Calculated properties

Task: estimate the r2SCAN+rVV10 with HSE06 band edges result for a Cd dopant on an In site (CdIn) in indium(III) antimonide-I (with the pure elements as reservoirs) (remark: an unsure finite-size correction; not checked against measurements).
Answer: formation energy with Fermi level in mid gap 0.64 eV and most stable charge with Fermi level in mid gap -1 e

Q: What does rev-vdW-DF2 with HSE06 band edges give for a Li dopant on an Al site (LiAl) in ordered In0.75Al0.25As (space group P-43m) (an ordered alloy, with the pure elements as reservoirs) (remark: not checked against measurements)?
A: The formation energy with Fermi level in mid gap is 1.36 eV and the most stable charge with Fermi level in mid gap is -2 e.

Task: estimate the r2SCAN with HSE06 band edges result for the W interstitial (W_i) in ordered In0.25Al0.75As (space group P-43m) (an ordered alloy, with the pure elements as reservoirs) (remark: a lower state may be missing; not checked against measurements).
Answer: formation energy with Fermi level in mid gap 4.70 eV and most stable charge with Fermi level in mid gap 1 e

Task: estimate the rev-vdW-DF2 with HSE06 band edges result for a K dopant on a Zr site (KZr) in ordered Hf0.5Zr0.5O2 (space group Cmmm) (with the pure elements as reservoirs) (remark: not checked against measurements).
Answer: formation energy with Fermi level in mid gap 8.07 eV and most stable charge with Fermi level in mid gap -3 e

Q: What does r2SCAN with HSE06 band edges give for vanadium (V, which isn't a vacancy) on Zr's site in ZrSiO4 (space group I41/amd) (with the pure elements as reservoirs) (remark: not checked against measurements)?
A: The formation energy with Fermi level in mid gap is 5.17 eV and the most stable charge with Fermi level in mid gap is -1 e.

Q: What does r2SCAN with HSE06 band edges give for vanadium (V, which isn't a vacancy) on Al's site in Al8SbAs7 (space group F-43m) (an ordered alloy, on the 16e site with 3 As + 1 Sb neighbours at a mean 2.49 Å, with the pure elements as reservoirs) (remark: not checked against measurements)?
A: The formation energy with Fermi level in mid gap is 1.15 eV and the most stable charge with Fermi level in mid gap is 0.00 e.

Q: What does DFT-HSE06 give for a B dopant on a Sc site (BSc) in ordered Sc0.125Al0.875N (space group Cm) (an ordered alloy, with the pure elements as reservoirs) (remark: a hybrid suits this metal reservoir poorly; not checked against measurements)?
A: The formation energy with Fermi level in mid gap is 2.13 eV, the most stable charge with Fermi level in mid gap is 0.00 e, the formation energy with Fermi level at valence band top (charge +1) is 1.31 eV and the formation energy with Fermi level at valence band top (charge 0) is 2.13 eV.

Q: What does r2SCAN with HSE06 band edges give for a Ce dopant on a Dy site (CeDy) in C-type dysprosia (on the 8a site with 6 O neighbours at a mean 2.28 Å, with the pure elements as reservoirs) (remark: the guest's 4f shell is frozen; not checked against measurements)?
A: The formation energy with Fermi level in mid gap is -0.29 eV and the most stable charge with Fermi level in mid gap is 1 e.

Task: estimate the r2SCAN with HSE06 band edges result for a Ca dopant on a Zn site (CaZn) in ordered Mg0.125Zn0.875Se (space group F-43m) (an ordered alloy, on the 4b site with 4 Se neighbours at a mean 2.47 Å, with the pure elements as reservoirs) (remark: not checked against measurements).
Answer: formation energy with Fermi level in mid gap -1.77 eV and most stable charge with Fermi level in mid gap 0.00 e

Task: estimate the rev-vdW-DF2 with HSE06 band edges result for a Na dopant on a Nb site (NaNb) in B-niobium(V) oxide (with the pure elements as reservoirs) (remark: not checked against measurements).
Answer: formation energy with Fermi level in mid gap 8.50 eV and most stable charge with Fermi level in mid gap -4 e

Task: estimate the rev-vdW-DF2 with HSE06 band edges result for the W interstitial (W_i) in rhombohedral perovskite LAO (with the pure elements as reservoirs) (remark: a lower state may be missing; an unsure finite-size correction; the guest may have taken a host atom's site; not checked against measurements).
Answer: formation energy with Fermi level in mid gap 9.27 eV and most stable charge with Fermi level in mid gap 5 e

Task: estimate the DFT-HSE06 result for B on Mg's site in MgZn3Se4 (space group P-43m) (an ordered alloy, with the pure elements as reservoirs) (remark: not checked against measurements).
Answer: formation energy with Fermi level in mid gap 3.39 eV, most stable charge with Fermi level in mid gap 1 e and formation energy with Fermi level at valence band top (charge +1) 2.07 eV

Q: What does rev-vdW-DF2 with HSE06 band edges give for a Ca dopant on a La site (CaLa) in bixbyite lanthana (on the 24d site with 6 O neighbours at a mean 2.45 Å, with the pure elements as reservoirs) (remark: not checked against measurements)?
A: The formation energy with Fermi level in mid gap is 1.99 eV and the most stable charge with Fermi level in mid gap is -1 e.

Task: estimate the rev-vdW-DF2 with HSE06 band edges result for a Ti dopant on an In site (TiIn) in ordered In0.25Al0.75P (space group P-43m) (an ordered alloy, with the pure elements as reservoirs) (remark: not checked against measurements).
Answer: formation energy with Fermi level in mid gap 0.04 eV and most stable charge with Fermi level in mid gap 1 e

Q: What does rev-vdW-DF2 with HSE06 band edges give for a Be dopant on a Pb site (BePb) in rocksalt lead(II) sulfide (with the pure elements as reservoirs) (remark: not checked against measurements)?
A: The formation energy with Fermi level in mid gap is 0.14 eV and the most stable charge with Fermi level in mid gap is 0.00 e.

Task: estimate the r2SCAN+rVV10 with HSE06 band edges result for S on As's site in Al2SbAs (space group P-4m2) (an ordered alloy, with the pure elements as reservoirs) (remark: not checked against measurements).
Answer: formation energy with Fermi level in mid gap -0.36 eV and most stable charge with Fermi level in mid gap 1 e